Crystal; Symmetry; System; Theory; Remark; Result
free-standing HfO2 slab (parent phase: monoclinic P21/c, orientation: (011), cation layers: 8); -; at -3% biaxial strain, bare; one-shot HSE06 on r²SCAN+rVV10 orbitals and geometries; not checked against measurements; "surface energy γ (mean of both faces, relative to the equally strained crystal) 1.59 J/m²; total energy minus that of the strain-free bulk P21/c structure 519.4 meV per cation; bulk energy change from the unstrained monoclinic (P21/c) phase to the parent crystal at the slab's strain 83.3 meV per cation"
free-standing ZrO2 slab (parent phase: monoclinic P21/c, orientation: (010), cation layers: 6); -; with 1 × (O replaced by 2 Cl) on each face per 27 Å² cell; HSE06 on r²SCAN+rVV10 geometries; not checked against measurements; "surface energy γ (mean of both faces, relative to the crystal and free HCl and H2O at 0 K) 0.99 J/m²; relative energy ΔE with the bulk m-phase (P21/c) and isolated HCl and H2O at 0 K as reference states 275.3 meV per cation; ΔE per O → 2 Cl exchange vs. the bare slab (HCl in, H2O out, negative if favorable) -0.516 eV; unsigned vacuum potential jump ΔV_vac between opposite faces 0.00 eV; ionisation potential shift relative to the clean slab (measured from the bulk valence band maximum, averaged over the two faces) 0.48 eV"
free-standing Hf0.5Zr0.5O2 slab (parent phase: monoclinic P21/c, orientation: (-101), cation layers: 8); -; Hf and Zr in alternate planes, with 1 H2O taken up on each face per 35 Å² cell; PBEsol on r²SCAN+rVV10 geometries; the same calculation in r2SCAN+rVV10 missed its lab check; "surface energy γ (mean of both faces, relative to the crystal and free H2O at 0 K) 0.66 J/m²; integral adsorption energy per H2O, starting from the uncovered film (negative for exothermic uptake) -1.621 eV"
a free-standing (0001) film of 6 cation layers cut from wurtzite (P63mc) GaN; -; 2×2 cell, with 3 × (NH2⁻ added on the positive face and H⁺ added on the negative face) per 35 Å² cell; r²SCAN+rVV10; not checked against measurements; "surface energy γ (mean of both faces, relative to the crystal and free NH3 at 0 K) 0.56 J/m²; formation energy from bulk wurtzite (P63mc) and free NH3 molecules at 0 K 102.2 meV per cation; ΔE per surface charge pair added by NH3 uptake, vs. the bare slab (negative if favorable) -4.308 eV"
a free-standing (110) film of 2 cation layers cut from rutile (P42/mnm) TiO2; -; bare; r²SCAN+rVV10; not checked against measurements; "surface energy γ (mean of both faces) 0.72 J/m²; unsigned vacuum potential jump ΔV_vac between opposite faces 0.00 eV"
Ni2Si; Pnma; (011) slab, outer planes as cut: Ni2/Ni2/Si2/Si2 at depths of 0.0/0.9/1.0/1.9 Å, axes: 5.0 × 3.7 × 7.0 Å; RPBE//rev-vdW-DF2; not checked against measurements; surface energy γ 1.91 J/m²